| Crystal | Space group | Functional | Result |
|---|---|---|---|
| lanthanum zirconium fluoride LaZrF7 | P21 | DFT-r2SCAN | second-order elastic constant C46 1.9 GPa |
| HoTaO4 | C2/c | DFT-r2SCAN | electronic part of the relative permittivity (ε_el) 4.32; ε_ion 14.3; index of refraction 2.08; linear birefringence 0.119; reflectivity below the band gap 0.123; α_el 9.08 Å³ per formula unit |
| Ag3MnF8 | R-3 | r²SCAN+U | μ_Ag -0.23 μ_B; μ_Mn 2.58 μ_B |
| La2Si2O7 | P1 | DFT-r2SCAN | upper-bound estimate of the polarization reversal barrier E_b 152 meV atom⁻¹; polar double-well depth (upper bound) -1.4 meV atom⁻¹; upper limit of the intrinsic coercive field 270 MV/cm; E_nonpolar − E_polar -1.4 meV atom⁻¹ |